| formula | space group | system | functional | remark | ∫(ρ↑ − ρ↓) dV over the atom's Voronoi cell [electrons] |
|---|---|---|---|---|---|
| 4H-carborundum | - | nearest-neighbor P_{Si}–Cl_{C} pair, 4H polytype, charge -1, spin 1/2, on the hexagonal site of C and the quasi-cubic site of Si, about C1 symmetry, nucleus: P with 3 C at 1.80 to 1.81 Å and 3 Si at 2.47 to 2.48 Å, part of the defect, 4.19 Å from the atom with the most spin | DD-PBE0 on HSE06 geometries | - | 0.004 |
| HfO2 (hafnium dioxide) | Pca2_1 | nearest-neighbor Ta_{Hf}–Sr_{Hf} pair, charge -2, spin 1/2, about C1 symmetry, nucleus: Sr with 8 O at 2.27 to 3.05 Å, part of the defect, 3.7 Å from the atom with the most spin | PBEsol on HSE06 geometries | the electron may be partly the host's own | 0.000 |